the gas-phase dissociative electron attachment e⁻ + SiPhF3 → SiPhF2⁻ + F was studied in CCSD(T)//ωB97X-D3(BJ) (remark: not checked against measurements), where its reaction threshold energy from thermochemistry at 0 K equals 5.15 eV.

Within RPBE at r2SCAN's lattice, B on Ga's site next to interstitial N in wurtzite GaN in P63mc (charge +2, Cs symmetry, local vibrational mode: the 3rd highest of 11) is found to have a harmonic wavenumber of 967 cm⁻¹.

Within r2SCAN+rVV10, the reaction H(surface) + HBr(g) → Br(surface) + H2(g) on diamond(100)-(2×1), with one H on each dimer atom, after replacing 4.0 H per nm² by Br (surface unit cell of 1.01 nm²) (remark: this method missed its lab check on metals) is found to have an avg. reaction energy, zero to current coverage of 0.56 eV and a coverage-averaged reaction energy, 1.0 nm⁻² → this coverage of 0.57 eV.

Within r2SCAN+rVV10//rev-vdW-DF2, AlH$_{3}$Cl* → AlH$_{3}$* + Cl* on the Al-terminated NiAl(100) surface (remark: the same calculation in rev-vdW-DF2 missed its lab check) is found to have an activation energy from the adsorbed reactant of 0.38 eV.

Within r2SCAN ΔSCF on HSE06+D3(BJ) geometries, an added F atom (bonded to 1 H at 1.02 Å; 0.9 Å into the amorphous SiO2 from the interface) at an S vacancy with added 2 F (charge 0; 0.8 Å into the monolayer MoS2 from the interface) in a stack of single-layer MoS$_{2}$ with an amorphous SiO$_{2}$ overlayer (remark: atoms' shifts narrowly missed their lab check; one small model of the interface) is found to have a F 1s BE with respect to the VBM of monolayer MoS$_{2}$ (calibrated to one measured peak) of 682.14 eV.

An O atom (bonded to O, and to Co of the surface; one of 2 alike) of intact adsorbed O3 on bare Co(0001) (coverage 1.19 per nm²) was studied in r2SCAN ΔSCF on r2SCAN+rVV10 geometries (remark: at best metastable, as a reacted form is lower), where its O 1s core-level binding energy (CLBE, Fermi-level reference, aligned to one measured peak) equals 530.61 eV.

the reaction SiHF2* → SiHF* + F* on Rh(100) was studied in harmonic transition-state theory on RPBE//rev-vdW-DF2 (remark: only an estimate, as no saddle converged; a reactant or product has no intact minimum; further bonds break past the saddle), where its log10 of the forward rate constant in s⁻¹ at 200 °C equals 11.0, its log10 of the forward rate constant in s⁻¹ at 300 °C equals 11.2 and its log10 of the forward rate constant in s⁻¹ at 400 °C equals 11.3.

Within vdW-DF2, atomic N adsorbed on bare Au(111) (coverage 0.86 per nm²) (remark: the same calculation in r2SCAN+rVV10 missed its lab check; the real surface's reconstruction is left out) is found to have an energy of adsorption, negative when adsorption is favorable of -2.47 eV and an adsorption energy referenced to half a gas-phase N$_{2}$ molecule of 2.65 eV.